Simulation summary

At the HSE level, an O–O defect pair (O_i–O_i) in β-Si3N4 (P63/m, #176) (N↑ − N↓ equivalent to 0 μB at q = 0 and 1 μB at q = -1, higher-lying local minimum at q = 0) shows a mass-weighted structural difference ΔQ = (Σ mi ΔR_i²)^½ between charge states 0 and -1 of 2.06 amu^½ Å and a maximum atomic displacement between charge states 0 and -1 of 0.28 Å.
At the r²SCAN level, an Ir atom occupying a Ga lattice site (IrGa) in zinc-blende GaAs (N↑ − N↓ equivalent to 2 μB at q = 0 and 3 μB at q = -1) (remark: the spin is unsure) shows a mass-weighted structural difference ΔQ = (Σ mi ΔR_i²)^½ between charge states 0 and -1 of 2.18 amu^½ Å and a maximum atomic displacement between charge states 0 and -1 of 0.08 Å.
According to HISS, a Ta–H defect pair (Ta_Hf–H_i) in monoclinic HfO2 (P21/c, #14) (N↑ − N↓ equivalent to 0 μB at q = +2 and 1 μB at q = +1, higher-lying local minimum at q = +1) (remark: one charge is never the lowest (negative U); the pair isn't bound at some charges) has a mass-weighted structural difference ΔQ = (Σ mi ΔR_i²)^½ between charge states +2 and +1 of 1.30 amu^½ Å and a maximum atomic displacement between charge states +2 and +1 of 0.12 Å.
At the HSE level, an Au atom occupying a Zn lattice site (AuZn) in zinc-blende ZnSe (F-43m, #216) (N↑ − N↓ equivalent to 2 μB at q = +1 and 1 μB at q = 0) shows a mass-weighted structural difference ΔQ = (Σ mi ΔR_i²)^½ between charge states +1 and 0 of 4.99 amu^½ Å and a maximum atomic displacement between charge states +1 and 0 of 0.27 Å.
According to DD-r2SCAN, a Ti atom occupying a Cd lattice site (TiCd) in zinc-blende CdTe (F-43m, #216) (N↑ − N↓ equivalent to 1 μB at q = +1 and 2 μB at q = 0) has a mass-weighted structural difference ΔQ = (Σ mi ΔR_i²)^½ between charge states +1 and 0 of 3.08 amu^½ Å and a maximum atomic displacement between charge states +1 and 0 of 0.10 Å.
According to HSE, H_i near the a-HfO2/a-In2O3 interface (distance to interface 1 = 3.4 Å, in a-HfO2, CN(O) = 1 at q = +1, CN(Hf) = 2 at q = -1) (remark: one site in one model; one charge is only metastable; not converged with the cell's size; its depth differs with its charge; this method missed its lab check; includes rebonding) has a mass-weighted atomic displacement on charge capture or emission, ΔQ (+1/-1) of 27.9 amu^½ Å.
According to DD-r2SCAN, an interstitial N atom (N_i) in α-Al2O3 (N↑ − N↓ equivalent to 1 μB at q = +2 and 2 μB at q = +1) (remark: the same atoms are lower as another defect) has a mass-weighted structural difference ΔQ = (Σ mi ΔR_i²)^½ between charge states +2 and +1 of 3.78 amu^½ Å and a maximum atomic displacement between charge states +2 and +1 of 0.61 Å.
At the r²SCAN level, an Al–Be defect pair (AlGa–BeGa) in alpha-GaN (N↑ − N↓ equivalent to 1 μB at q = 0 and 0 μB at q = -1) (remark: one charge would lose its carrier to a band) shows a mass-weighted structural difference ΔQ = (Σ mi ΔR_i²)^½ between charge states 0 and -1 of 2.35 amu^½ Å and a maximum atomic displacement between charge states 0 and -1 of 0.41 Å.